Simulation summary

| compound | symmetry | system | functional | remark | result | observed |
|---|---|---|---|---|---|---|
| layered hexagonal AlN | No. 194 | (10-10) surface plane, 14.3 Å thick film | HSE06@PBE | - | EA 2.55 eV | AlN (phase not stated): electron affinity 1.9 eV (clean surface, approximate) |
| CaGe2Mn2 | No. 139 | (100) surface plane, 7.9 Å thick film | DFT (PBE) | - | vacuum work function 3.56 eV | - |
| As2Bi3SbSe3Te6 | - | atomically thin sheet | DFT-LDA | doubtful: it includes the strain energy of another functional's geometry | mixing energy relative to isostructural BiSbSeTe2 and BiAsSeTe2 sheets 9.050 meV per atom | - |
| stishovite (SiO2) | P42/mnm | Sb substituting for Si, 1 in 8 | DFT-LDA | doubtful: it includes the strain energy of another functional's geometry | substitution energy 7.92 eV | - |
| CoGa5Y | No. 123 | - | r2SCAN meta-GGA | - | density of electronic states g(E) within roughly 0.4 eV on either side of the Fermi level 0.311 states/eV per atom | - |
| zinc-blende Si0.5Ge0.5 | No. 216 | (110) surface plane, 11.8 Å slab, dangling bonds saturated with H | DFT (PBEsol) | - | valence band maximum below the vacuum level 4.45 eV | - |
| Bi2NiPtY2 | No. 160 | - | r2SCAN meta-GGA | - | calculated energy separation between the highest filled and lowest empty states 0.000 eV | - |
| Sb2Se3 | Pnma | sheet, 1 layer | HSE06@PBE | - | calculated E_gap 1.34 eV | bulk Sb2Se3 (orthorhombic, Pnma): band gap 1.2 eV (0 K, approximate) |
| Cl4MnZn | No. 12 | - | r2SCAN+rVV10 | - | hole effective mass (harmonic mean over directions) 1.495 mₑ; largest single-site spin moment (m_max) 4.458 Bohr magnetons | - |
| GeN2OSi | No. 9 | (010) surface plane, 8.4 Å thick film | MACE-MPA-0+D3(BJ) (machine-learned potential) | - | E_surf 1.92 J/m² | - |
| WC-type MoN | - | (11-20) surface plane, 8.5 Å thick film | DFT (PBE) | - | density of electronic states g(E) within roughly 0.2 eV on either side of the Fermi level 0.631 states/eV per atom | - |
| CdCl2 | - | neutral missing Cd atom in a sheet, calculated in a cell of 36 atoms | DFT-LDA | - | vacuum work function 8.07 eV | - |
| GeSi5 | I-4m2 | (100) surface, 3.9 Å film, hydrogen-capped | r2SCAN meta-GGA | - | valence band maximum below the vacuum level 5.21 eV | - |
| HfS3SeZr | No. 6 | atomically thin sheet, 2 monolayers | rev-vdW-DF2 | doubtful | EA 5.59 eV | - |
| CdO6TaV | No. 8 | - | SevenNet-0 (machine-learned potential) | - | bulk elastic modulus 99 GPa | - |
| α-GeTe | No. 160 | (11-20) surface plane, 4.2 Å thick film | RPBE | - | calculated smallest direct gap 1.077 eV | - |
| MnVO4 | Cmmm | - | r2SCAN meta-GGA | - | density of electronic states g(E) within roughly 0.4 eV on either side of the Fermi level 0.256 states/eV per atom; spin polarisation in the vicinity of the Fermi level 84.36 %; largest single-site spin moment (m_max) 2.638 Bohr magnetons | - |
| CdHgTe3Zn | No. 44 | (100) surface plane, 9.0 Å thick film | DFT (PBE) | - | valence band maximum below the vacuum level 5.05 eV | - |
| AgHF2 | R-3m | neutral F interstitial, 52-atom cell, from the pure elements | r2SCAN meta-GGA | doubtful: it includes the strain energy of another functional's geometry | formation enthalpy -1.22 eV | - |
| ordered Mg0.5Zn0.5O | No. 123 | (110) surface plane, 4.3 Å thick film | HSE06 hybrid DFT | - | EA 2.93 eV | - |
| zinc-blende AlP | - | Zn replacing Al, substitution level 1/16 | DFT (PBE) | - | calculated widest DOS gap near the Fermi level EF 1.581 eV; calculated energy separation between the highest filled and lowest empty states 0.000 eV | undoped AlP (F-43m): band gap 2.42 eV (298 K) |
| CaCdO8S2 | No. 38 | (010) surface plane, 6.9 Å thick film | revPBE+D3 | - | EA 3.19 eV | - |
| Hg2La | No. 191 | neutral O in an interstitial position, in-plane strain: -1% biaxial, plane: (0001), cell size: 36 atoms, μ_La at the La-rich limit | r2SCAN+D4 | doubtful: it includes the strain energy of another functional's geometry | formation enthalpy -3.57 eV | - |
| W2MoSi6 | Immm | (001) surface, 19.4 Å film | DFT-LDA | doubtful: it includes the strain energy of another functional's geometry | E_surf 3.15 J/m² | - |